Simulation summary

Ba₃GaO₄F (space group I4/mcm) by r2SCAN meta-GGA → electrons per atom (filled shells, O 2p) 5.3, band centre from the valence band top (filled shells, O 2p) -1.15 eV, electrons per atom (filled shells, F 2p) 5.8, band centre from the valence band top (filled shells, F 2p) -4.27 eV